First-principles data

We ran DFT (PBEsol) on Sb_Ti in monoclinic ordered Zr0.5Ti0.5O2 in C2/m (substitution level 1/6) and found that its energy of substitution is 6.12 eV. When Mg substituting for Al in LiAlS2 in R3m (1 in 7) is calculated with PET-OMat-S (machine-learned potential), the energy of substitution is 0.21 eV. We ran r2SCAN meta-GGA on Hf_K in tetragonal KIn4 in I4/mmm (substitution level 1/5) (remark: doubtful: it includes the strain energy of another functional's geometry) and found that its energy of substitution is 2.83 eV. When P_Si (site 1 of 5) in rhombohedral Ge7Si5 in R3 (substitution level 1/10) is calculated with DFT (PBEsol), the energy of substitution is 0.29 eV. We ran MACE-MPA-0 (machine-learned potential) on Ag_Zn in tetragonal Sr2ZnN2 in I4/mmm (substitution level 1/5) and found that its energy of substitution is 1.06 eV. We ran DFT (PBEsol) on N_C (site 1 of 5) in trigonal ordered Sn0.2Si0.8C in P3m1 (substitution level 1/20) (remark: doubtful) and found that its energy of substitution is -0.20 eV. When N_O (4-fold site) in tetragonal KNaTa2O6 in P4/mmm (substitution level 1/24) is calculated with SevenNet-0 (machine-learned potential), the energy of substitution is 4.67 eV. We ran r²SCAN+D3(BJ)-ATM+SOC on Bi substituting for Si in WSiC2 in P63mc (1 in 8) (remark: doubtful: it includes the strain energy of another functional's geometry) and found that its energy of substitution is 4.27 eV. We ran SevenNet-0 (machine-learned potential) on Ga_Ge in orthorhombic ordered TiSi0.5Ge0.5 in Pmmm (ε_biaxial = -1.2%, strain plane (100) in the ordered-cell basis, doping level 1/8) and found that its energy of substitution is -0.42 eV. When O substituting for As (site 4 of 4) in Al3BAs4 in P3m1 (1 in 16) is calculated with DFT (PBEsol) (remark: doubtful), the energy of substitution is -2.06 eV. We ran DFT (PBEsol) on Cd_Al (site 2 of 2) in monoclinic In3Al2PAs4 in Cm (substitution level 1/6) (remark: doubtful) and found that its energy of substitution is 1.13 eV. We ran DFT (PBEsol) on C_N in tetragonal chromium nitride (CrN) in I4/mmm (substitution level 1/16) and found that its energy of substitution is 1.47 eV. We ran SevenNet-0 (machine-learned potential) on Zn_Al (6-fold site) in andalusite (Al2SiO5) (substitution level 1/8) and found that its energy of substitution is 5.31 eV. When Bi_Mg (site 2 of 2) in rhombohedral Mg2GeSiO6 in R3 (substitution level 1/8) is calculated with DFT (PBE) (remark: doubtful: it includes the strain energy of another functional's geometry), the energy of substitution is 8.02 eV. We ran PET-OMAD-S (machine-learned potential) on Sb substituting for Se (site 3 of 3) in HfTiSSe3 in P3m1 (1 in 12) (remark: doubtful: it includes the strain energy of another functional's geometry) and found that its energy of substitution is 1.86 eV. When Au substituting for Hg in Mg2HgSeTe2 in I-4m2 (1 in 5) is calculated with PET-OMAD-S (machine-learned potential), the energy of substitution is 0.73 eV. We ran DFT (PBE) on Sn_Ti in tetragonal Sr2TiTaO6 in P4/mmm (substitution level 1/4) and found that its energy of substitution is 5.56 eV. When Ga_Zn in trigonal Cd2ZnTe3 in P3m1 (substitution level 1/4) is calculated with DFT (PBE), the energy of substitution is 0.74 eV. We ran r2SCAN meta-GGA on Mg_Al (next to 1 As and 3 P) in rhombohedral ordered AlP0.5As0.5 in R3m (substitution level 1/14) and found that its energy of substitution is 1.09 eV. When Ga_Si in edgarbaileyite (Hg6Si2O7) (substitution level 1/4) is calculated with DFT (PBEsol), the energy of substitution is 4.74 eV. When Ag_Cu in cubic copper (Cu) in Fm-3m (substitution level 1/27) is calculated with PET-OMAD-S (machine-learned potential), the energy of substitution is 0.44 eV. When Ca_Sr (6-fold site) in trigonal Sr2PH in P3m1 (substitution level 1/18) is calculated with MACE-MPA-0 (machine-learned potential), the energy of substitution is 0.17 eV. When Au substituting for Zn (site 2 of 2) in Zn2InAl3O8 in Cm (1 in 4) is calculated with r²SCAN+D3(BJ)-ATM (remark: doubtful: it includes the strain energy of another functional's geometry), the energy of substitution is 5.23 eV. When P_Si in trigonal SnGeSi in P-3m1 (substitution level 1/8) is calculated with r2SCAN meta-GGA (remark: doubtful: it includes the strain energy of another functional's geometry), the energy of substitution is 0.44 eV. When Al_Si in tetragonal MoSiAs in P4/nmm (substitution level 1/8) is calculated with MS2 (remark: doubtful: it includes the strain energy of another functional's geometry), the energy of substitution is -0.43 eV. When I substituting for Se in MgZn2S2Se in P3m1 (under +1.5% of biaxial strain in the (0001) plane (on the ordered crystal's own axes), 1 in 4) is calculated with RPBE, the energy of substitution is 1.92 eV. When Pb_Ga in tetragonal Ga2S2Te in I41md (substitution level 1/12) is calculated with r²SCAN+rVV10 (remark: doubtful: it includes the strain energy of another functional's geometry), the energy of substitution is 1.76 eV. We ran RPBE on Pb_Li in monoclinic LiNaAg2O2 in C2/c (substitution level 1/4) (remark: doubtful: it includes the strain energy of another functional's geometry) and found that its energy of substitution is 2.48 eV. When Sb_S in rhombohedral PdPtSTe in R3m (substitution level 1/7) is calculated with rev-vdW-DF2, the energy of substitution is -0.06 eV. When P substituting for S in Pb2SSe in R-3m (1 in 7) is calculated with DFT-LDA, the energy of substitution is 1.84 eV. We ran DFT-LDA on S substituting for B in Li3Zr2Ir3B in R3m (1 in 4) (remark: doubtful: it includes the strain energy of another functional's geometry) and found that its energy of substitution is -0.36 eV. When As substituting for Sb in zinc-blende InSb in F-43m (1 in 16) is calculated with DFT (PBEsol), the energy of substitution is -0.14 eV.